{"compound": "HfSnSe2S2", "system": "2D slab, uniaxially strained in-plane by +1.6%, normal to a shortest lattice vector, remaining dimensions unchanged", "method": "GGA-PBE", "remark": "doubtful", "work function φ [eV]": 6.03}
{"compound": "HfPtS2Te2", "system": "2D slab, uniaxial Δa/a0 = +0.75%, with a the shortest lattice vector", "method": "GGA-PBE", "work function φ [eV]": 4.57}